Computed values

the first transition state in the aqueous cleavage of the Si-O bond of SiF3-OSi(OH)3 (a cluster model of SiO2) by water (helped by NH3), 3 further explicit waters, etchant at 1 mol/L, associative path; at this point: Si-O forms by ωB97M-V/SMD//B3LYP-D4 → Si-O Wiberg bond order (bond to the leaving group) 0.81, IAO partial charge of the central Si 2.10 e, net atomic charge of the leaving O from IAO population analysis -1.02 e, Wiberg bond index of the forming Si–O bond 0.12
[Cu(C₃H₂O₄)(H₂O)₂]− in water, T-shaped, singlet, ligand bound by 1 carboxyl O; ligand, in any protonation state: malonate by ωB97M-V/SMD//B3LYP-D4 with no outer waters → Cu–ligand Wiberg bond order (carboxyl O donor) 0.23, Cu–Ow Wiberg bond index (min) 0.06, maximum Cu–OH₂ Wiberg bond index 0.17
LiMgPdSb (#216), r2SCAN structure by r2SCAN + SOC (remark: the lattice has imaginary phonons at 295 K in one or more functionals) → specific Sharvin conductance, (001) plane 0.103 ×10¹⁵ S/m², specific Sharvin conductance, (110) plane 0.106 ×10¹⁵ S/m², specific Sharvin conductance, (111) plane 0.107 ×10¹⁵ S/m²
Pt₂Si (1 0 1) (#139), outer planes as cut: Si/Pt/Pt/Si at depths of 0.0/0.8/2.5/3.3 Å, axes: 4.0 × 4.0 × 6.0 Å by optB88-vdW//rev-vdW-DF2 (remark: not checked against measurements) → E_vac − EF 4.92 eV; vs expt.: Pt2Si (I4/mmm): work function = 5.6 eV (approximate mid-value of reported values)
bare Mo(110) surface, reaction Mo(C6H6)2 → C12H11Mo* + H* (by C-H scission) at a full inhibitor layer of bis(dimethylamino)dimethylsilane (bound by SiMe2(NMe2)2 → SiC6H17N2* + ½ H2; 2.0 per nm²), 1.54 nm² cell by r2SCAN+rVV10 (remark: not checked against measurements; an unconfirmed saddle; the inhibitors move aside, over an unknown barrier) → surface reaction barrier starting from the adsorbed state 1.89 eV
WI₄* → WI₃* + I* on the Si-terminated tetragonal WSi₂(112) surface by harmonic transition-state theory on optB88-vdW//rev-vdW-DF2 (remark: the same calculation in rev-vdW-DF2 missed its lab check on barriers; the surface itself rearranges) → log10(kf/s⁻¹) at 200 °C 11.7, log10(kf/s⁻¹) at 300 °C 11.8, log10(kf/s⁻¹) at 400 °C 11.9, base-10 logarithm of the per-site reverse rate constant in s⁻¹ at 300 °C and unit coverages -3.0
cubic O₃Y₂, yttrium–oxygen divacancy (V_Y–V_O), charge -1, on the Y site with 6 O at 2.25 to 2.33 Å, atom: Y with 5 O at 2.14 to 2.28 Å, 2.5 Å from the defect by HSE06 ΔSCF on r2SCAN geometries (remark: such values missed their lab check, which had only other elements) → yttrium 3d core-electron binding energy minus its value at the same site in the defect-free lattice 0.23 eV, Y 3d core-level shift with respect to the site-averaged pristine bulk value 0.21 eV
gaseous SiMeCl3, name: trichloro(methyl)silane by ωB97M-V//ωB97X-D3(BJ) → Cl(3p) character of the attached electron's orbital at the anion's equilibrium geometry 35 %, Si(3p) character of the attached electron's orbital at the anion's equilibrium geometry 30 %, Si(3s) character of the attached electron's orbital at the anion's equilibrium geometry 25 %, fraction of the relaxed anion's excess-electron orbital outside the occupied free-atom shells 5 %, rms radius of the anion orbital holding the extra electron after geometry relaxation 2.1 Å
reaction ScCp2* + AlH3Cl* → ScHCp2* + AlH2Cl* on Al/Sc-terminated Al3Sc(111) by r2SCAN+rVV10//rev-vdW-DF2 (remark: this method puts whole depositions too far uphill) → reaction energy relative to isolated adsorbed species, without coadsorbate interactions -0.51 eV
low-density a-InGaZnO₄ (ρ = 5.53 g/cm³), In atom (neighbours O at 2.10, 2.10, 2.19, 2.21, 2.22 and 2.35 Å; nearest metal In at 3.23 Å; 4.65 Å from the defect) at an O vacancy holding one H (charge 0; as H on metal; the missing O was bonded to 2 In and 1 Zn; nearest metals In at 1.9 Å, In at 2.3 Å, Zn at 2.4 Å, In at 3.2 Å and Zn at 3.3 Å) by DFT (r2SCAN) (remark: not checked against measurements; a learned potential made the glass; this method's Ga and In couplings were 30 to 70% too small in two measured radicals; the isotropic part lacks core polarization; this form is never the stable one in HSE06) → ¹¹⁵In isotropic hyperfine coupling constant 76.4 MHz, smallest-magnitude eigenvalue of the In-115 hyperfine matrix 75.3 MHz, middle eigenvalue of the In-115 hyperfine matrix (ordered by magnitude) 75.9 MHz, largest-magnitude principal value of the ¹¹⁵In hyperfine tensor 78.0 MHz
unsaturated bond on a Si atom bonded to three other Si atoms, close to the interface of HfO₂ on Si(001), 0.7 Å into the Si from interface 2, the lower (001) face of Si against HfO2, total charge 0, reaction: Si• + HCl → Si-Cl + H by r2SCAN+rVV10 (remark: one path at one site in one model; the released atom ends up bonded, not free; not checked against measurements) → activation energy of the forward reaction 0.04 eV
pristine monoclinic HfO₂(1̄11), one impact of a neutral 25 eV Cl atom, incident along the normal, on a line that passes 0.80 Å from O 1.2 Å below the top and 1.59 Å from Hf 1.2 Å below the top, slab at 0 K, depths below the host's highest atom, negative above it by r2SCAN molecular dynamics (remark: one trajectory, not a mean) → instantaneous separation r between the projectile and its nearest neighbour at 0.8 fs 3.71 Å, instantaneous separation r between the projectile and its nearest neighbour at 6.1 fs 3.23 Å, instantaneous separation r between the projectile and its nearest neighbour at 11.5 fs 2.82 Å, instantaneous separation r between the projectile and its nearest neighbour at 16.8 fs 2.34 Å, instantaneous separation r between the projectile and its nearest neighbour at 22.3 fs 1.81 Å, instantaneous separation r between the projectile and its nearest neighbour at 28.8 fs 1.49 Å
a vacancy of Mo beside a vacancy of Se in free-standing monolayer 2H-MoSe2 by hybrid DFT (HSE06) (remark: may be a broken-symmetry spin state; such sites, shapes and spins missed their lab check) → N_↑ − N_↓ (q = -2) 0.0 μ_B
Ir(111) with a terrace Br coverage of 3.9 nm⁻², etch step *IrBr + *Br → IrBr2(g) (the Ir is an adatom, and takes Br from the terrace), 1.02 nm² cell by r2SCAN+rVV10 (remark: not checked against measurements; the open-shell product is less sure) → reaction energy to the separated products 4.61 eV, desorption energy of the product molecule 4.71 eV
pair of neutral Cu and Os atoms in vacuum, lowest electronic state found by scalar-relativistic r2SCAN → energy gap between the two lowest electronic configurations found at 2 Å 0.02 eV, energy gap between the two lowest electronic configurations found at 2.2 Å 0.01 eV
a regular Ge-Ge bond near the interface of nitrided GeO2 on Ge(001), 1.1 Å into the Ge from interface 2, total charge 0, reaction: Ge-Ge + H2 → Ge-H + H-Ge by r2SCAN + harmonic transition-state theory (remark: one path at one site in one model; only H's modes are counted; no tunnelling; not checked against measurements) → kH/kD for the forward reaction at 125 °C 2.9, kH/kD for the forward reaction at 400 °C 2.4, H/D KIE for the reverse step at 125 °C 2.4, H/D KIE for the reverse step at 400 °C 1.9